- GaTa₂Zr₂B₆ (P6̄m2), (0001) facet: DFT-r2SCAN surface energy per unit area 2.58 J m-2
- YF₃ (111) covered by Y (0001): r2SCAN+rVV10 separation between the metal and substrate slabs 1.48 Å
- GaAs–AlP heterointerface grown on GaAs₀.₁₂₅P₀.₈₇₅(110): HSE06+SOC band offset CBM(AlP) − CBM(GaAs) -0.363 eV, band offset VBM(GaAs) − VBM(AlP) 1.38 eV, theoretical Eg(GaAs) 1.23 eV, theoretical Eg(AlP) 2.25 eV
- CuSe₂ (010) [Pnnm]/AlSb (110) [F4̄3m], fit 2: r2SCAN+rVV10 minimum interfacial distance 2.37 Å, interface dipole potential 0.543 eV
- CdTa deposited on HfO₂: r2SCAN with HSE06 band edges (remark: a learned potential made the glass; doubtful) ΦBp 4.20 eV
- Ga₃Ti₄Lu₂N₃ (Cmcm), (110) facet: DFT-PBEsol work function φ 3.37 eV
- Pm-3m LaCd(110) on Pm-3m SrHg(110): r2SCAN+rVV10 interfacial work of separation 1.69 J m-2, minimum interfacial distance 3.30 Å, contact potential difference V_CPD 0.460 eV
- NiSb on GaP (001): r2SCAN with HSE06 band edges (remark: this method failed a lab check: a barrier's change between two contacts on one III–V crystal; this method failed a lab check: a barrier's change between two nitrides or other such compounds on Si or Ge) ΦBn 1.32 eV, ΦBp 0.919 eV
- Cmcm ZrGe2(010) on P-3m1 ZrS2(0001): r2SCAN+rVV10 minimum interfacial distance 2.56 Å, interface dipole potential -1.69 eV
- V on AlGaAs₂ (001): r2SCAN with HSE06 band edges (remark: this method failed a lab check: a barrier's change between two contacts on one III–V crystal; this method failed a lab check: a barrier's change between two nitrides or other such compounds on Si or Ge) ΦBn 1.06 eV, ΦBp 0.682 eV
- KTaO₃ (110) covered by Cd (0001): r2SCAN+rVV10 separation between the metal and substrate slabs 2.57 Å
- P42/mnm GeO2(110) on F-43m InP(110): r2SCAN+rVV10 with HSE06 band edges band offset VBM(GeO₂) − VBM(InP) -1.98 eV, band offset CBM(GeO₂) − CBM(InP) 0.389 eV